First-principles data

crystal & symmetry & case & method & remark & result & experimental value \\
\hline
Ta3Ag2 & No. 139 & - & EAM (force field) & doubtful: it relaxed to a cell whose proportions differ from the given one's by over 8% & bulk modulus 139 GPa & - \\
FeCoSi & No. 189 & (10-10) facet, 5.1-Å-thick slab & DFT (r2SCAN) & - & magnetic moment 1.37 μB/atom & - \\
BaIrIn2 & No. 63 & (001) facet, 8.1-Å-thick slab & r2SCAN+SOC & - & work function 3.55 eV & - \\
SrCaZn2As3 & No. 2 & neutral v(As) (7-fold site), 28-atom supercell, elemental reference states & DFT (PBEsol) & - & formation energy 2.67 eV & - \\
Li2HgBr4 & No. 82 & - & SCAN+rVV10 & - & volume 27.8 Å³/atom & - \\
NaTl3Cu4Te2O12 & No. 12 & Ag(Cu), on 1 of 8 sublattice sites & DFT (r2SCAN) & not the ground state & substitution energy 1.55 eV & - \\
SiO2 & P212121 & Te substituting for Si (site 1 of 2), 1 in 8 & r2SCAN+D3(BJ) & doubtful: it includes the strain energy of another functional's geometry & substitution energy 7.23 eV & - \\
Ru3PtGa4 & No. 166 & - & SevenNet-l3i5 (machine-learned potential) & - & shear modulus (Hill average) 24.70 GPa; Young's modulus (Hill average) 71.09 GPa; elastic constant C11 227.1 GPa; elastic constant C12 184.8 GPa; elastic constant C13 175.1 GPa; elastic constant C33 227.1 GPa & - \\
V2MoGe6 & No. 21 & (001) facet, 13.2-Å-thick slab & DFT (r2SCAN) & doubtful & work function 4.43 eV & - \\
Ti3NSe & No. 63 & - & SevenNet-0 (machine-learned potential) & - & formation energy -1.29 eV/atom & - \\
ZrNb2MoS8 & P3m1 & Cr substituting for Nb (site 1 of 2), 1 in 6 & SevenNet-l3i5 (machine-learned potential) & doubtful: it includes the strain energy of another functional's geometry & substitution energy 1.59 eV & - \\
Sr2Au4InGa3 & No. 115 & neutral Au(i), 30-site supercell & WC & - & density of states within about 0.4 eV of the Fermi level 0.406 states/eV per atom & - \\
Ca3Ir2B & No. 15 & (100) facet, 13.4-Å-thick slab & r2SCAN+D3(BJ)-ATM & - & surface energy 1.28 J/m2 & - \\
ZrCuAl & P31m & neutral Zr vacancy, 27-atom cell & DFT (LDA) & - & density of states within about 0.4 eV of the Fermi level 0.616 states/eV per atom & - \\
YHBrI & No. 186 & 2D sheet, 2 monolayers & r2SCAN+rVV10 & doubtful & electron affinity 2.55 eV & - \\
Ga3AlN2As2 & No. 8 & (010) facet, 3.5-Å-thick slab & HISS+SOC & - & computed smallest direct gap 3.413 eV & - \\
CsRhSe2 & No. 166 & - & DFT (r2SCAN) & doubtful & electron effective mass 0.33 m_e & - \\
SrAu8Ag3 & No. 8 & Zn(Ag) (next to 3 Ag, 12 Au and 1 Sr), on 1 of 9 sublattice sites & AM05 & doubtful: it includes the strain energy of another functional's geometry & substitution energy 0.41 eV & - \\
V & No. 223 & (001) facet, 6.5-Å-thick slab & MEAM (force field) & - & surface energy 2.39 J/m2 & V (bcc, Im-3m): mean surface energy 2.5 J/m² \\
Ni7Zn3 & No. 12 & (100) facet, 12.4-Å-thick slab & DFT (PBEsol) & - & surface energy 2.12 J/m2 & - \\
RhPdAs & No. 189 & - & mBEEF & - & density of states within about 0.2 eV of the Fermi level 0.253 states/eV per atom & - \\
SnGe5Si2 & No. 25 & Pb(Sn), on 1 of 4 sublattice sites & hybrid DFT (HSE06) & - & substitution energy 0.64 eV & - \\
Li2O & No. 136 & (100) facet, 10.7-Å-thick slab & sX-LDA & doubtful: it includes the strain energy of another functional's geometry & surface energy 1.05 J/m2 & - \\
MoRu4Al3 & No. 139 & (100) facet, 8.5-Å-thick slab & hybrid DFT (HSE06) & - & work function 4.82 eV & - \\
Ag2AlBO4 & No. 82 & (100) facet, 4.8-Å-thick slab & DFT (LDA) & doubtful: it includes the strain energy of another functional's geometry & surface energy 1.37 J/m2 & - \\
Co2PdNi4 & R-3m & (11-20) surface, 5.0 Å film & MACE-MPA-0 (machine-learned potential) & - & surface energy 2.15 J/m2 & - \\
Fe2Pd8Sb & No. 12 & - & DFT (r2SCAN) & - & computed band gap 0.00 eV & - \\
YB & R-3m & Cl substituting for B, 1 in 14 & DFT (PBEsol) & doubtful: this method may have relaxed the cell to another structure than the given one & substitution energy 1.07 eV & - \\
YAlSi & No. 157 & neutral v(Y), 54-site supercell & WC & - & density of states within about 0.4 eV of the Fermi level 0.435 states/eV per atom & - \\
WNi3 & No. 223 & - & SG4 & - & Poisson's ratio (Hill average) 0.398 & - \\
Ta2InSe2S2 & Cm & - & vdW-DF-C09 & - & density of states within about 0.4 eV of the Fermi level 0.394 states/eV per atom & - \\
Pt8Al & - & (100)-cut slab, thickness ≈ 8 Å, indexed as {110} in the underlying cubic cell, Ni substituted for the outermost Pt & v2-sregTM & - & density of states within about 0.2 eV of the Fermi level 0.866 states/eV per atom; spin polarisation near the Fermi level -34.30 %; largest spin moment on one atom 0.981 μB & - \\